{"compound": "SrCd2Sb2 (strontium cadmium antimonide)", "space_group": "#164", "method": "r2SCAN+rVV10", "crystal density [g/cc]": 6.11, "E_compound − E_competing phases [meV/atom]": -60, "energy of cohesion [eV/atom]": 2.68}
{"compound": "Cu2GeO4Zn", "space_group": "#10", "method": "r2SCAN meta-GGA", "volume [Å³/atom]": 11.0}
{"compound": "LiGaTi2O6 (lithium gallium titanium oxide)", "space_group": "#162", "method": "r2SCAN meta-GGA", "optical dielectric constant": 5.44, "frequency of the lowest-lying optic mode at the zone centre [1/cm]": -119, "maximum phonon frequency ω_max at Γ (with NAC) [1/cm]": 781}
{"compound": "B2S4Zn", "space_group": "#82", "method": "r2SCAN meta-GGA", "compression modulus [GPa]": 88}
{"compound": "HgS4Se4Zn7", "space_group": "#111", "method": "r2SCAN meta-GGA", "crystal density [g/cc]": 5.24, "E_compound − E_competing phases [meV/atom]": 23, "energy of cohesion [eV/atom]": 2.86}
{"compound": "NaAgCu2O4 (sodium silver copper oxide)", "space_group": "#2", "method": "r2SCAN+U", "largest atom-resolved magnetic moment [μB]": 0.61, "energy gain of the FM state over the most stable alternative spin configuration [meV per magnetic atom]": -92}
{"compound": "Hf2BeB3", "space_group": "Pmm2", "method": "r2SCAN meta-GGA", "magnetization M [μB/atom]": 0.00}
{"compound": "Y3CuH4", "space_group": "P4/mmm", "method": "MS2", "formation energy from the elements [eV/atom]": -0.65}
{"compound": "Al2Cs4O6", "space_group": "#5", "method": "r2SCAN0", "volume [Å³/atom]": 21.2}
{"compound": "Se4Si", "space_group": "#81", "method": "HSE06 hybrid DFT", "calculated minimum vertical gap between the valence and conduction bands [eV]": 1.80}
{"compound": "Al20Rh5Si10Sr4Y", "space_group": "#83", "method": "r2SCAN meta-GGA", "formation energy from the elements [eV/atom]": -0.58}
{"compound": "MgO6SrTeZn", "space_group": "#147", "method": "r2SCAN meta-GGA", "magnetization M [μB/atom]": 0.00}
{"compound": "intermetallic Zn3GaAl3", "space_group": "#148", "method": "r2SCAN meta-GGA", "volume [Å³/atom]": 15.5}
{"compound": "ScTaB4 (scandium tantalum boride)", "space_group": "#191", "system": "(11-24) slab", "method": "r2SCAN meta-GGA", "E_vac − E_F [eV]": 3.94}
{"compound": "Li2MgNbO2F3", "space_group": "Imm2", "system": "temperature: 300", "method": "Boltzmann equation in r2SCAN", "lattice thermal conductivity (κ_xx + κ_yy + κ_zz)/3 at 300 K (r2SCAN, BTE) [W/mK]": 4.79, "lowest directional κ_L at 300 K (r2SCAN) [W/mK]": 1.63, "lattice thermal conductivity anisotropy κ_max/κ_min at 300 K (r2SCAN)": 4.8, "mean fractional phonon linewidth ⟨Γ/ω⟩ at T = 300 K from r²SCAN [%]": 3.0, "ratio of coherence conductivity κ_c to total lattice thermal conductivity κ_L at 300 K (BTE with the r2SCAN functional) [%]": 13.71}
{"compound": "Ba4O3 (barium oxide)", "space_group": "#166", "method": "optB86b-vdW", "volume [Å³/atom]": 25.6}
{"compound": "AsCs2Te3Tl", "space_group": "#198", "method": "HSE06 hybrid DFT", "calculated minimum vertical gap between the valence and conduction bands [eV]": 1.93}
{"compound": "Zn4MnO5", "space_group": "I-4m2", "method": "r2SCAN+U", "formation energy from the elements [eV/atom]": -1.75}
{"compound": "Zr2Ta2O9", "space_group": "Cmmm", "method": "HSE06 hybrid DFT", "magnetization M [μB/atom]": 0.00}
{"compound": "In11S16", "space_group": "R-3m", "method": "r2SCAN meta-GGA", "formation energy from the elements [eV/atom]": -0.77}
{"compound": "Ca2Ge4Mg3Pb2S16Tl2", "space_group": "#122", "system": "temperature: 300", "method": "r2SCAN meta-GGA", "κ_ph ∥ c (300 K, BTE, r2SCAN) [W/mK]": 0.45}
{"compound": "Be2Si5N8", "space_group": "P-42m", "system": "(112) surface", "method": "r2SCAN meta-GGA", "remark": "may be polar", "surface energy γ [J m⁻²]": 3.32}
{"compound": "AsInS3", "space_group": "#36", "method": "DD-r2SCANH with spin-orbit coupling", "calculated bandgap energy [eV]": 1.58}
{"compound": "intermetallic HfMn2FeCo4", "space_group": "#123", "method": "DFT (PBEsol)", "phonon-limited electrical resistivity at 300 K in the lowest-resistivity direction [μΩ·cm]": 14.21, "mean spin polarisation of the phonon-limited current [%]": -1, "unsigned mean current spin polarisation with phonon scattering alone [%]": 1, "maximum current spin polarization in any direction (electron–phonon scattering only) [%]": 4}
{"compound": "MgTe2 (magnesium telluride)", "space_group": "#58", "system": "temperature: 900, bands: hse06, carriers: electrons, doping: 19", "method": "r2SCAN's bands fitted to HSE06's (with spin-orbit coupling)", "E_CBM − E_VBM of the bands used (HSE06+SOC) [eV]": 1.43}
{"compound": "F7O4Tb5", "space_group": "#7", "system": "temperature: 300", "method": "Boltzmann equation in PET-OMat, on a structure that the potential relaxed and DFT didn't", "relative coherence contribution to the lattice thermal conductivity at 300 K (BTE, machine-learned potential) [%]": 28.00, "four-phonon scattering fraction for heat-carrying phonons at 300 K (BTE, MLIP) [%]": 5.0, "mean free path above which phonons carry half of the heat at 300 K (Boltzmann transport, machine-learned potential) [nm]": 13.2, "lattice contribution to the a-axis thermal conductivity at 300 K (MLFF + BTE) [W/mK]": 1.60, "bb component of the lattice thermal conductivity tensor at 300 K (BTE with MLIP force constants) [W/mK]": 1.63, "c-axis lattice thermal conductivity at 300 K from the Boltzmann transport equation with a machine-learned potential [W/mK]": 2.45}
{"compound": "GeNiTi half-Heusler", "system": "temperature: 300, grain: 20", "method": "Boltzmann equation in r2SCAN+rVV10", "lattice thermal conductivity (κ_xx + κ_yy + κ_zz)/3 at 300 K (r2SCAN, BTE) [W/mK]": 26.82, "lattice thermal conductivity along the least conductive direction at 300 K (BTE, r2SCAN) [W/mK]": 26.82, "lattice thermal conductivity anisotropy ratio κ_max/κ_min at 300 K (BTE, r2SCAN)": 1.00, "mean relative phonon linewidth at 300 K (BTE, r2SCAN) [%]": 0.31, "ratio of coherence conductivity κ_c to total lattice thermal conductivity κ_L at 300 K (BTE with the r2SCAN functional) [%]": 0.29, "average κ_lat (r2SCAN+vdW, 300 K, grain size 20 nm) [W/mK]": 8.21}
{"compound": "Tm2Mo2O7 (thulium molybdenum oxide)", "space_group": "#36", "method": "r2SCAN+U", "remark": "4f moments left out", "magnetization M [μB/atom]": 0.00}
{"compound": "AlSb (aluminum antimonide)", "space_group": "#136", "measured": "AlSb (F-43m): formation enthalpy -50.4 kJ/mol (298 K)", "method": "r2SCAN+rVV10", "formation energy from the elements [eV/atom]": -0.15}
{"compound": "C2H2B3N3", "space_group": "#160", "method": "HSE06 hybrid DFT", "calculated bandgap energy [eV]": 4.31}
{"compound": "MgCdInAsSe2", "space_group": "R3m", "method": "r2SCAN meta-GGA", "volume [Å³/atom]": 26.2}
{"compound": "intermetallic Mg2AuIn", "space_group": "#123", "method": "r2SCAN meta-GGA", "compression modulus [GPa]": 60}